Computed values

When La₂Au₃GaGe₄ (P-4m2) is calculated with r2SCAN, the n(Ga 4s) per atom summed over filled states is 1.2, the normalized first moment of the occupied Ga 4s projected density of states about E_F is -6.62 eV, the n(Ga 4p) per atom summed over filled states is 2.0, the normalized first moment of the occupied Ga 4p projected density of states about E_F is -4.62 eV, the n(Ge 4s) per atom summed over filled states is 1.5 and the normalized first moment of the occupied Ge 4s projected density of states about E_F is -8.95 eV.

We ran r2SCAN on TiIrIn (C2/m) and found that its n(Ti 3d) per atom summed over filled states is 2.8, its normalized first moment of the occupied Ti 3d projected density of states about E_F is -2.60 eV, its n(Ir 5d) per atom summed over filled states is 8.0, its normalized first moment of the occupied Ir 5d projected density of states about E_F is -3.21 eV, its n(In 5s) per atom summed over filled states is 1.2 and its normalized first moment of the occupied In 5s projected density of states about E_F is -5.59 eV.

When Ag₂Au₄Ga (Cmmm) is calculated with r2SCAN, the n(Ga 4p) per atom summed over filled states is 2.5 and the normalized first moment of the occupied Ga 4p projected density of states about E_F is -4.40 eV.

When Na₂Mo₂O₇ (Cmce) is calculated with r2SCAN, the n(Mo 4d) per atom summed over filled states is 3.4, the molybdenum 4d band centre (filled states only, valence band top at zero) is -3.48 eV, the n(O 2p) per atom summed over filled states is 4.8 and the oxygen 2p band centre (filled states only, valence band top at zero) is -1.75 eV.

When La2Pt4Ga3Sn (P-4m2) is calculated with r2SCAN, the n(La 5d) per atom summed over filled states is 2.0, the normalized first moment of the occupied La 5d projected density of states about E_F is -2.76 eV, the n(La 4f) per atom summed over filled states is 0.2, the normalized first moment of the occupied La 4f projected density of states about E_F is -2.04 eV, the n(Pt 5d) per atom summed over filled states is 9.0 and the normalized first moment of the occupied Pt 5d projected density of states about E_F is -3.56 eV.

We ran r2SCAN on V2Fe2Co2GaAl (P-4m2) and found that its n(V 3d) per atom summed over filled states is 3.9, its normalized first moment of the occupied V 3d projected density of states about E_F is -2.51 eV, its n(Fe 3d) per atom summed over filled states is 6.9, its normalized first moment of the occupied Fe 3d projected density of states about E_F is -2.18 eV, its n(Co 3d) per atom summed over filled states is 7.8 and its normalized first moment of the occupied Co 3d projected density of states about E_F is -2.63 eV.

We ran r2SCAN on La₂Fe₂P₂N (C2/m) and found that its n(P 3p) per atom summed over filled states is 3.8, its normalized first moment of the occupied P 3p projected density of states about E_F is -3.92 eV, its n(N 2p) per atom summed over filled states is 4.1 and its normalized first moment of the occupied N 2p projected density of states about E_F is -4.55 eV.

We ran r2SCAN+rVV10 on SrHf4S8 (C2/m) and found that its n(Hf 5d) per atom summed over filled states is 2.8, its n(S 3p) per atom summed over filled states is 4.7 and its normalized first moment of the occupied S 3p projected density of states about E_F is -4.33 eV.

When BaAgZnSn₂ (I-4m2) is calculated with r2SCAN, the n(Ba 5p) per atom summed over filled states is 6.0, the normalized first moment of the occupied Ba 5p projected density of states about E_F is -13.80 eV, the n(Ag 4d) per atom summed over filled states is 9.8, the normalized first moment of the occupied Ag 4d projected density of states about E_F is -5.05 eV, the n(Zn 3d) per atom summed over filled states is 10 and the normalized first moment of the occupied Zn 3d projected density of states about E_F is -7.52 eV.

When CaBi2O4 (Pnma) is calculated with r2SCAN, the n(Bi 6s) per atom summed over filled states is 1.7, the bismuth 6s band centre (filled states only, valence band top at zero) is -8.68 eV, the n(Bi 6p) per atom summed over filled states is 1.4, the bismuth 6p band centre (filled states only, valence band top at zero) is -4.10 eV, the n(O 2p) per atom summed over filled states is 5.1 and the oxygen 2p band centre (filled states only, valence band top at zero) is -2.73 eV.

We ran r2SCAN+rVV10 on C5H10N3O4P (P-1) and found that its n(C 2p) per atom summed over filled states is 2.6, its carbon 2p band centre (filled states only, valence band top at zero) is -5.08 eV, its n(H 1s) per atom summed over filled states is 0.6, its hydrogen 1s band centre (filled states only, valence band top at zero) is -6.32 eV, its n(P 3p) per atom summed over filled states is 1.1 and its phosphorus 3p band centre (filled states only, valence band top at zero) is -5.72 eV.

When Pt₃Bi₅Te (P2/m) is calculated with r2SCAN+rVV10, the n(Te 5s) per atom summed over filled states is 1.8, the normalized first moment of the occupied Te 5s projected density of states about E_F is -12.17 eV, the n(Te 5p) per atom summed over filled states is 4.1 and the normalized first moment of the occupied Te 5p projected density of states about E_F is -4.01 eV.

When Y₂Al₂Ge (Cmcm) is calculated with r2SCAN, the n(Y 4d) per atom summed over filled states is 2.1, the normalized first moment of the occupied Y 4d projected density of states about E_F is -1.92 eV, the n(Al 3p) per atom summed over filled states is 2.3, the normalized first moment of the occupied Al 3p projected density of states about E_F is -2.82 eV, the n(Ge 4s) per atom summed over filled states is 1.3 and the normalized first moment of the occupied Ge 4s projected density of states about E_F is -8.95 eV.

We ran r2SCAN on TaNiIrPt (I-4m2) and found that its n(Pt 5d) per atom summed over filled states is 8.8 and its normalized first moment of the occupied Pt 5d projected density of states about E_F is -4.25 eV.

We ran r2SCAN+rVV10 on C₁₀H₁₇NO₅S (P-1) and found that its n(C 2p) per atom summed over filled states is 2.8, its carbon 2p band centre (filled states only, valence band top at zero) is -4.32 eV, its n(H 1s) per atom summed over filled states is 0.7, its hydrogen 1s band centre (filled states only, valence band top at zero) is -4.76 eV, its n(O 2p) per atom summed over filled states is 4.6 and its oxygen 2p band centre (filled states only, valence band top at zero) is -3.69 eV.

We ran r2SCAN on ordered Ba₀.₅Ca₀.₅Rh₂ (F-43m) and found that its n(Ba 5p) per atom summed over filled states is 5.9, its normalized first moment of the occupied Ba 5p projected density of states about E_F is -12.68 eV, its n(Rh 4d) per atom summed over filled states is 8.5 and its normalized first moment of the occupied Rh 4d projected density of states about E_F is -1.97 eV.